- MgZn2S2Se (P3m1), As substituting for Se, under +1.5% of biaxial strain in the (0001) plane (on the ordered crystal's own axes), 1 in 4: DFT-PBE (remark: doubtful: the moment doesn't fit the electron count, so bands are partly filled on this k-mesh) net spin moment of the cell 0.552 μB, largest spin moment on one atom 0.138 μB
- rock-salt HfN (Fm-3m, #225), (110) facet, slab thickness = 14.5 Å: DFT (LDA) density of states within about 0.2 eV of the Fermi level 0.377 states/eV per atom
- TiTaW2 (Cmm2, #35): EAM (force field) volume 16.8 Å³/atom
- NaSn5 (P-42_1m, #113): DFT-PBEsol (remark: doubtful) density of states within about 0.4 eV of the Fermi level 0.265 states/eV per atom
- Hf2P2S (P-3m1), (11-20) surface, 7.5 Å film: DFT-HSE06 (remark: doubtful: the step to a band edge, which was taken from another method's bands, may not hold here) calculated band gap 0.00 eV
- BiAsN2F2 (C2/c, #15), atomically thin sheet, 2L: PBE+D3(BJ) calculated smallest direct gap 2.294 eV
- YTaO4 (I-4m2), (100) surface, 8.0 Å film: DFT-PBE calculated band gap 3.57 eV; vs experimental value: bulk YTaO4 (phase not stated): optical gap = 5.2 eV (luminescence excitation spectrum)
- InAl4Sb5 (Cm): DFT (LDA) calculated widest gap near the Fermi level 0.639 eV, calculated gap between filled and empty levels 0.639 eV
- NbNi3 (Pmmn, #59), Fe_Nb, on 1 of 8 sublattice sites: DFT-r2SCAN (remark: doubtful: it includes the strain energy of another functional's geometry) substitution energy 1.39 eV
- Ba2FeTaO6 (P4/mmm), H substituting for O (next to 2 Fe), 16.7% H: revTPSS (remark: doubtful) net spin moment of the cell 3.84 μB, largest spin moment on one atom 3.410 μB
- SnO (Pmn21): DFT (LDA) calculated smallest direct gap 1.857 eV; vs experimental value: SnO (P4/nmm): smallest direct gap = 2.27 eV
- ilmenite-type MgMnO3, Mg_Mn^{0}, supercell of 40 atoms: DFT-r2SCAN calculated widest gap near the Fermi level 2.366 eV, calculated gap between filled and empty levels 0.000 eV